Calculated properties

1. Hf₂S₃, (010) film, around 11 angstroms thick, outermost sulfur swapped out for tellurium: r2SCAN meta-GGA density of electronic states g(E) within roughly 0.2 eV on either side of the Fermi level 0.346 states/eV per atom
2. Ti₂Sn, (10-10) film, around 8 angstroms thick, outermost tin swapped out for gallium: r2SCAN meta-GGA density of electronic states g(E) within roughly 0.2 eV on either side of the Fermi level 0.779 states/eV per atom, DOS spin polarization near EF 18.18 %, largest local magnetic moment (spin contribution) 0.654 μ_B
3. (101) CaNi₂Cu₄ surface (I4/mmm, tetragonal), 11.3 Å thick film: N12 density of electronic states g(E) within roughly 0.2 eV on either side of the Fermi level 0.473 states/eV per atom
4. (001) LaIr₄Ge₆ surface (I4̄2m, tetragonal), 13.4 Å thick film: HSE06 hybrid DFT density of electronic states g(E) within roughly 0.2 eV on either side of the Fermi level 0.415 states/eV per atom